DFT results

According to PBEsol, Cd3MgS2Se2 [R3m, #160] has a computed bandgap energy of 0.82 eV. According to HSE06, the (010) face of CNSc4 [C2/m, #12] (film 6.5 angstroms in thickness) has a computed bandgap energy of 0.00 eV. According to HISS, the (001) face of calcium palladium phosphide CaPd4P2 [P42/mnm, #136] (film 7.4 angstroms in thickness) has a computed bandgap energy of 0.00 eV. At the r²SCAN+rVV10 level, O1-nickel(IV) oxide shows a computed bandgap energy of 1.15 eV. According to HSE06, the (100) face of orthorhombic gadolinium indate (film 8.8 angstroms in thickness) has a computed bandgap energy of 3.17 eV. According to HSE06, the silver copper indium telluride AgCuIn2Te4 [I-42m, #121] has a computed bandgap energy of 0.70 eV. At the HISS level, the (001) surface of YZn2Ge2 [Cmcm] (6.0 Å film) shows a computed bandgap energy of 0.00 eV. At the HSE06 level, the (010) face of TiNbMoCo intermetallic [Imm2, #44] (film 8.5 angstroms in thickness) shows a computed bandgap energy of 0.00 eV. At the HSE06 level, the (110) face of ScHfIr2 intermetallic [P4/mmm, #123] (film 6.6 angstroms in thickness) shows a computed bandgap energy of 0.00 eV. At the LDA level, B2C2HfSr [P-3m1, #164] shows a computed bandgap energy of 0.00 eV. At the SOGGA11-X level, the barium hafnium selenide Ba2HfSe4 [P21/m, #11] shows a computed bandgap energy of 4.71 eV. According to r2SCAN, the (001) face of palladium sulfide Pd5S2 [C2/c, #15] (film 5.3 angstroms in thickness) has a computed bandgap energy of 0.00 eV. According to HSE06, Fe10Si [C2/m] has a computed bandgap energy of 0.00 eV. At the r²SCAN+rVV10 level, the (110) face of MgRuIn2 intermetallic [Cmcm, #63] (film 9.7 angstroms in thickness) shows a computed bandgap energy of 0.00 eV. According to HSE06, the (100) surface of Zn2GaPN4 [I-4] (6.7 Å film) (remark: doubtful: the cell's symmetry or starting geometry may have kept it from a lower structure) has a computed bandgap energy of 1.21 eV. According to PBEsol, the (001) face of Fe3PdNi6 intermetallic [P21/m, #11] (film 8.2 angstroms in thickness) has a computed bandgap energy of 0.00 eV.